DFT results

We ran DFT (LDA) on a neutral magnesium-on-tin antisite defect in magnesium gallium tin nitride (MgGa<sub>2</sub>SnN<sub>4</sub>) (Pm) (32-atom cell) (remark: doubtful: the moment doesn't fit the electron count, so bands are partly filled on this k-mesh) and found that its total magnetization of the cell is 1.854 Bohr magnetons and its largest single-site spin moment (m<sub>max</sub>) is 0.599 Bohr magnetons.
We ran DFT-r2SCAN on a substitutional silver impurity at the rhodium site (6-fold site) in ytterbium rhodium antimonide (Yb<sub>4</sub>Rh<sub>7</sub>Sb<sub>6</sub>) (Im-3m) (1 in 14) and found that its lattice parameter along the a axis is 8.783 Å, its ⟨d⟩ from the doped site to its 6 NNs is 2.879 Å and its lattice volume change on a per-atom basis is 2.204 %.
When a (11-20)-oriented surface of intermetallic Ni<sub>7</sub>Cu<sub>2</sub> (P-31m) (4.3 Å film) is calculated with DFT-r2SCAN, the net magnetization is 0.60 Bohr magnetons per atom.
We ran DFT-PBEsol on a neutral tantalum vacancy defect (next to 5 Si, 6 Ta and 4 Ti) in titanium tantalum silicide (Ti<sub>5</sub>Ta<sub>5</sub>Si<sub>6</sub>) (Amm2) (32-atom cell, from the pure elements) and found that its E<sub>form</sub> is 3.33 eV.
We ran DFT-r2SCAN on a neutral sulfur vacancy defect (site 4 of 4) in Pt<sub>4</sub>S<sub>4</sub>Se<sub>3</sub>Te (P3m1) (36-atom cell) and found that its electronic density of states near the Fermi level (within about 0.4 eV) is 0.206 states/eV per atom.
When a substitutional lead impurity at the gallium site (site 3 of 6) in Ga<sub>6</sub>AlP<sub>3</sub>As<sub>4</sub> (Cm) (1 in 18) is calculated with AM05 (remark: doubtful: it includes the strain energy of another functional's geometry), the substitution energy E<sub>sub</sub> is 1.95 eV.
We ran DFT-HSE06 on a neutral platinum vacancy defect (next to 1 As, 7 Cu and 4 Pt) in platinum copper arsenide (Pt<sub>6</sub>Cu<sub>5</sub>As) (Immm) (36-atom cell) and found that its electronic density of states near the Fermi level (within about 0.4 eV) is 0.307 states/eV per atom.
When a (010)-oriented surface of α-lithium iridate (8.4 Å film) is calculated with DFT-PBEsol, the surface formation energy is 2.51 J/m^2.
We ran OFR2 on a neutral magnesium-on-platinum antisite defect (site 3 of 5) in intermetallic Mg<sub>3</sub>Pt<sub>12</sub>Ag (P4/mmm) (32-atom cell) and found that its electronic density of states near the Fermi level (within about 0.4 eV) is 0.738 states/eV per atom.
When a (110)-oriented surface of intermetallic Zr<sub>2</sub>NbRh (P4/mmm) (11.6 Å film) is calculated with r2SCAN+SOC, the theoretical band-gap energy is 0.00 eV.
When a neutral lithium vacancy defect in lithium magnesium iron oxide (LiMgFeO<sub>3</sub>) (C2) (36-atom cell, from the pure elements) is calculated with r2SCAN+rVV10, the E<sub>form</sub> is 3.99 eV.
We ran DFT-r2SCAN on As substituting for Te (3-fold site) in Rb2Cu2HfTe4 (C2/m) (4.17% As) and found that its lattice parameter along the a axis is 15.70 Å, its lattice constant b is 4.196 Å, its length of lattice vector c is 8.577 Å, its ⟨d⟩ from the doped site to its 3 NNs is 2.544 Å and its lattice volume change on a per-atom basis is -0.587 %.
We ran PET-OMat-S (machine-learned potential) on intermetallic MgScCu<sub>2</sub>Ga<sub>2</sub> (P-3m1) and found that its Hill shear modulus is 44.86 GPa, its isotropic Young's modulus in the Voigt–Reuss–Hill (VRH) scheme is 112.8 GPa, its elastic stiffness constant C<sub>11</sub> is 174.8 GPa, its elastic stiffness constant C<sub>12</sub> is 54.64 GPa, its elastic stiffness constant C<sub>13</sub> is 37.51 GPa and its elastic stiffness constant C<sub>33</sub> is 109.6 GPa.
We ran r2SCAN+rVV10 on a substitutional silver impurity at the zinc site (site 2 of 3) in intermetallic Sr<sub>2</sub>AuZn<sub>4</sub>Sn<sub>3</sub> (C222) (1 in 12) and found that its electronic density of states near the Fermi level (within about 0.4 eV) is 0.314 states/eV per atom.
We ran mBEEF on a (001)-oriented surface of intermetallic LaPdIn<sub>2</sub> (Cmcm) (11.2 Å film) and found that its electronic density of states near the Fermi level (within about 0.2 eV) is 0.623 states/eV per atom.
When a substitutional magnesium impurity at the calcium site in intermetallic CaZn (P6<sub>3</sub>/mmc) (25% Mg) is calculated with DFT-HSE06, the electronic density of states near the Fermi level (within about 0.4 eV) is 0.523 states/eV per atom.